Calculated properties

gaseous MnCp(CO)(NCMe) (name: (acetonitrile)(carbonyl)(cyclopentadienyl)manganese) was studied in B2GP-PLYP-D3(BJ)//ωB97X-D3(BJ) (remark: a ground state's spin is unsure; spin-contaminated), where its ΔE_elec (quintet − triplet) equals 0.33 eV.